Calculations on SrAg2PbGe [Imm2] with MS-B86bl yield an electronic DOS in a window of about ±0.2 eV centered on the Fermi energy of 0.304 states/eV per atom. Calculations on La2TiNbGe2 [P-4m2] with HISS yield an electronic DOS in a window of about ±0.2 eV centered on the Fermi energy of 0.511 states/eV per atom.